First-principles data

crystal	symmetry	case	theory	remark	result
Sc2GeSi	Amm2	-0.5% biaxial strain in the (001) plane	PBE	-	density of states within about 0.2 eV of the Fermi energy 0.498 states/eV per atom; average band velocity magnitude at EF 4.443 10⁵ m/s; elastic strain energy 0.707 meV per atom; half-trace of the in-plane stress tensor (compression negative) -1.242 GPa
AuAg2Bi2	Cmce	-1.2% biaxial strain in the (100) plane	PBEsol	doubtful	density of states within about 0.2 eV of the Fermi energy 0.423 states/eV per atom